{"compound": "wurtzite MgTe", "space_group": "P63mc", "system": "gap: G0W0, wavelength: 589, thickness: 500", "method": "r²SCAN+rVV10 with independent particles and G0W0's gap, at 589 nm", "refractive index at 589 nm (for photon energies below the direct gap)": 2.26, "birefringence Δn at 589 nm for a photon energy below the direct gap": 0.017}
{"compound": "MnF3", "space_group": "C2/c", "system": "gap: HSE06, wavelength: 589, thickness: 500", "method": "r²SCAN+U with independent particles and HSE06's gap, at 589 nm", "refractive index at 589 nm (for photon energies below the direct gap)": 1.88, "birefringence Δn at 589 nm for a photon energy below the direct gap": 0.240}
{"compound": "Mg4Nb2O9", "space_group": "P-3c1", "system": "gap: HSE06, wavelength: 589, thickness: 500", "method": "r²SCAN with independent particles and HSE06's gap, at 589 nm", "refractive index at 589 nm (for photon energies below the direct gap)": 2.00, "birefringence Δn at 589 nm for a photon energy below the direct gap": 0.073}
{"compound": "FeO", "space_group": "Immm", "system": "gap: HSE06, wavelength: 589, thickness: 500", "method": "r²SCAN+U with independent particles and HSE06's gap, at 589 nm", "refractive index at 589 nm (for photon energies below the direct gap)": 2.26, "birefringence Δn at 589 nm for a photon energy below the direct gap": 0.063}
{"compound": "M-YNbO4", "system": "gap: HSE06, wavelength: 589, thickness: 500", "method": "r²SCAN with independent particles and HSE06's gap, at 589 nm", "refractive index at 589 nm (for photon energies below the direct gap)": 2.14, "birefringence Δn at 589 nm for a photon energy below the direct gap": 0.118}